Simulation summary

[HSE06 hybrid DFT] Ba₂Ni₂Pd₂Sb₃ (I4̄m2), cell parameters taken from Ba₂Pt₂Pd₂Sb₃: average DOS within approximately ±0.2 eV of the Fermi level = 0.422 states/eV per atom
[GGA-PBEsol] Sc2Fe2Al (Immm): average DOS within approximately ±0.2 eV of the Fermi level = 0.905 states/eV per atom, spin polarization ratio near the Fermi energy = -22.48 %, shear modulus (VRH average) = 44.98 GPa, Young's modulus (Voigt–Reuss–Hill average) = 119.6 GPa, largest local spin magnetic moment μ_spin = 0.593 μ_B, ν (Hill average) = 0.329
[r2SCAN meta-GGA] NbPt7 (Fm-3m): average DOS within approximately ±0.2 eV of the Fermi level = 0.892 states/eV per atom
[TM] Co₇Rh (I4/mmm): average DOS within approximately ±0.2 eV of the Fermi level = 1.161 states/eV per atom, spin polarization ratio near the Fermi energy = -78.45 %, largest local spin magnetic moment μ_spin = 1.891 μ_B
[GAM] Cr2Ru (Fd-3m): average DOS within approximately ±0.2 eV of the Fermi level = 0.841 states/eV per atom
[GGA-PBEsol] C₃Hf₅TaV (P3m1): average DOS within approximately ±0.2 eV of the Fermi level = 0.593 states/eV per atom, spin polarization ratio near the Fermi energy = 0.06 %, largest local spin magnetic moment μ_spin = 0.932 μ_B
[SOGGA] F₆NiSb (R3̄), under an applied pressure of 3 GPa: average DOS within approximately ±0.2 eV of the Fermi level = 0.311 states/eV per atom, spin polarization ratio near the Fermi energy = -69.91 %, largest local spin magnetic moment μ_spin = 1.470 μ_B
[DFT-LDA] Mg₂NbO₃ (P3̄m1), cell parameters taken from Mg₂VO₃: average DOS within approximately ±0.2 eV of the Fermi level = 0.157 states/eV per atom
[HSE06 hybrid DFT] IPSrZr (R3m) (remark: doubtful: the average over energy may be far from the value at the Fermi level itself, and can even change the other way): average DOS within approximately ±0.2 eV of the Fermi level = 0.186 states/eV per atom
[rev-vdW-DF2] CGe₂Si (R3̄m), under an applied pressure of 0.5 GPa: average DOS within approximately ±0.2 eV of the Fermi level = 0.236 states/eV per atom
[GGA-PBEsol] PdPt5B2 (Immm), on the lattice of PdNi5B2: average DOS within approximately ±0.2 eV of the Fermi level = 0.410 states/eV per atom, shear modulus (VRH average) = 128.3 GPa, Young's modulus (Voigt–Reuss–Hill average) = 366.2 GPa, ν (Hill average) = 0.427, polycrystalline longitudinal sound velocity = 6.648 km/s, transverse elastic wave velocity in the polycrystal = 2.369 km/s
[GGA-PBEsol] BaCu₃O₄ (Cmmm), under uniaxial strain of +0.75% in the [001] direction: average DOS within approximately ±0.2 eV of the Fermi level = 0.338 states/eV per atom, spin polarization ratio near the Fermi energy = 1.53 %, uniaxial stress (+ tensile, − compressive) = 0.441 GPa